Calculated properties

- CoSi2 thermal ALD (Co(iPrNC(Me)NiPr)2 pulse, then SiH3N(CH3)2 pulse) on the Co/Si-terminated (110) face of CoSi2, doses: 10 Pa for 2 s then 100 Pa for 10 s, with 5 s purges, iPr-amd: N,N'-diisopropylacetamidinate: a mean-field microkinetic model on optB88-vdW//rev-vdW-DF2 (worse than guessing on published processes) (remark: this model missed its lab check; the precursor already loosens a ligand as it lands; the model has no sink for the precursor's carbon, so any that stays limits growth; no growth of CoSi2, with solid C favoured; that may be false, as this functional puts deposition too far uphill) net Co growth per cycle at 100 °C 0.00 atoms/nm², net Si growth per cycle at 100 °C 0.00 atoms/nm², net Co growth per cycle at 200 °C 0.00 atoms/nm², net Si growth per cycle at 200 °C 0.00 atoms/nm², net Co growth per cycle at 300 °C 0.00 atoms/nm², net Si growth per cycle at 300 °C 0.00 atoms/nm²